When a defect pair of a substitutional B impurity at the C site and H in an interstitial position in 4H-SiC (4H polytype, charge 0, on the C site with 4 Si at 1.89 Å, atom: C with 4 Si at 1.87 to 1.89 Å, 3.1 Å from the defect) is calculated with PBEsol ΔSCF on r2SCAN geometries (remark: such values missed their lab check), the C 1s XPS chemical shift vs. the equivalent site in the defect-free crystal is -0.07 eV and the C 1s core-level binding energy shift relative to the average over C sites in the perfect crystal is -0.05 eV.

We ran r2SCAN ΔSCF on r2SCAN+rVV10 geometries on a C atom (bonded to 3 H and C; one of 2 alike) of intact adsorbed acetone on Si(100)-p(2×2) (clean, buckled dimers) (surface coverage 0.85 nm⁻²) (remark: not checked against measurements) and found that its core-level C 1s binding-energy shift (relative to C bonded to 3 H and C in gaseous acetone) is -1.66 eV, its initial-state part of the C 1s shift (relative to C bonded to 3 H and C in gaseous acetone) is 0.25 eV and its final-state (screening) part of the C 1s shift (relative to C bonded to 3 H and C in gaseous acetone) is -1.91 eV.

When a C atom (in CHO2; bonded to H and 2 O) of reacted HCOOH (split into CHO2 (on Si) and H (on O)) on dried amorphous SiO2 surface with strained, exposed Si and a free OH density of 1.4 nm⁻² (surface coverage 0.69 nm⁻²) is calculated with HSE06 ΔSCF on r2SCAN+rVV10 geometries (remark: not checked against measurements; one small patch, and a learned potential made the glass; the surface is metastable, as it has a lower form; other products may be lower; less sure, as electrons probably drifted into a level that the hole pulls down), the C 1s XPS chemical shift with respect to C bound to H and 2 O in gas-phase HCOOH is -0.12 eV.

We ran RPBE ΔSCF on r2SCAN+rVV10 geometries on a C atom (bonded to 2 H, C and Si) of intact adsorbed Si(nPr)Cl3 on bare Ru(0001) (coverage 0.99 per nm²) (remark: not checked against measurements; at best metastable, as a reacted form is lower) and found that its core-level C 1s binding-energy shift (relative to C bonded to 2 H, C and Si in gaseous Si(nPr)Cl3, after adding the adsorbate-free surface's work function) is -1.12 eV.

When a C atom (bonded to 3 H and C; one of 3 alike) of intact adsorbed NEt3 on am-HfO2 with a surface OH concentration of 6.7 per nm² (surface coverage 0.84 nm⁻²) is calculated with r2SCAN ΔSCF on r2SCAN+rVV10 geometries (remark: not checked against measurements; one small patch, and a learned potential made the glass), the core-level C 1s binding-energy shift (relative to C bonded to 3 H and C in gaseous NEt3) is -0.74 eV, the initial-state part of the C 1s shift (relative to C bonded to 3 H and C in gaseous NEt3) is 0.37 eV and the final-state (screening) part of the C 1s shift (relative to C bonded to 3 H and C in gaseous NEt3) is -1.11 eV.

When a C atom (bonded to 3 H and B; C-B 1.61 Å) of intact adsorbed BMe3 on am-Al2O3 with a surface OH concentration of 7.2 per nm² (surface coverage 0.90 nm⁻²) is calculated with PBEsol ΔSCF on r2SCAN+rVV10 geometries (remark: not checked against measurements; one small patch, and a learned potential made the glass; the surface is metastable, as it has a lower form), the core-level C 1s binding-energy shift (relative to C bonded to 3 H and B in gaseous BMe3) is -1.79 eV.

When a C atom (in C8H13Pt; bonded to H and 2 C, and to Ir of the surface; one of 2 alike) of the adsorbed product of the step Pt(MeCp)Me3 → Pt(MeCp)Me2* + Me* on bare Ir(111) slab (surface coverage 0.98 nm⁻²) is calculated with PBEsol ΔSCF on r2SCAN+rVV10 geometries (remark: not checked against measurements; the product may have lower forms), the core-level C 1s binding-energy shift (relative to C bonded to H, 2 C and Pt in gaseous Pt(MeCp)Me3, 1.43, 1.43 and 2.33 Å from its heavy neighbours, after adding the adsorbate-free surface's work function) is -0.64 eV.

When a C atom (bonded to 3 H and N; one of 4 alike) of intact adsorbed SiMe2(NMe2)2 on p(2×1)-O/Mo(110) (0.5 ML, threefold hollow) (surface coverage 0.89 nm⁻²) is calculated with PBEsol ΔSCF on r2SCAN+rVV10 geometries (remark: not checked against measurements), the C 1s core-level shift relative to C bonded to 3 H and N in gas-phase SiMe2(NMe2)2 after adding the work function of the adsorbate-free surface is -0.57 eV.

We ran r2SCAN ΔSCF on r2SCAN+rVV10 geometries on a C atom (bonded to 3 H and C; one of 2 alike) of intact adsorbed HNEt2 on bare (110) face of RuAl (surface coverage 1.00 nm⁻²) (remark: not checked against measurements) and found that its core-level C 1s binding-energy shift (relative to C bonded to 3 H and C in gaseous HNEt2, after adding the adsorbate-free surface's work function) is -0.86 eV, its initial-state part of the C 1s shift (relative to C bonded to 3 H and C in gaseous HNEt2, after adding the adsorbate-free surface's work function) is 1.81 eV and its final-state (screening) part of the C 1s shift (relative to C bonded to 3 H and C in gaseous HNEt2, after adding the adsorbate-free surface's work function) is -2.67 eV.

We ran r2SCAN ΔSCF on r2SCAN+rVV10 geometries on a C atom (in C2H5Zn; bonded to 2 H, C and Zn, and to Si of the surface) of reacted ZnEt2 (split into C2H5Zn (on N and Si) and C2H5 (on Si)) on bare β-Si3N4(0001) (coverage 0.67 per nm²) (remark: not checked against measurements; the surface is metastable, as it has a lower form; other products may be lower) and found that its core-level C 1s binding-energy shift (relative to C bonded to 2 H, C and Zn in gaseous ZnEt2) is 0.73 eV, its initial-state part of the C 1s shift (relative to C bonded to 2 H, C and Zn in gaseous ZnEt2) is 2.06 eV and its final-state (screening) part of the C 1s shift (relative to C bonded to 2 H, C and Zn in gaseous ZnEt2) is -1.33 eV.